Calculated properties

Calculations on B2 PdCu (110) (space group #221) with PET-MAD, on structures that it relaxed and DFT didn't (remark: on (110), next to Pd) yield an activation energy for H2* dissociation (ML potential energies and geometries) of 0.11 eV and a H2 dissociation TS energy from a machine-learning potential on structures it optimized of -0.17 eV.